DFT results

Q: What does DD-PBE0 on HSE06 geometries give for a vacancy of Si next to a vacancy of Si in diamond cubic Si (Fd-3m) (charge -1, spin 1/2, about Cs symmetry, nucleus: Si with 3 Si at 2.34 to 2.35 Å, with the most spin) (remark: the ground state is unsure; may not be the lowest state of this charge; may be spin-contaminated; not the lowest state that a search found; the isotropic part lacks core polarization)?
A: The ²⁹Si Fermi contact term is -250 MHz and the anisotropic ²⁹Si hyperfine constant b (A∥ = a + 2b) is -32.5 MHz.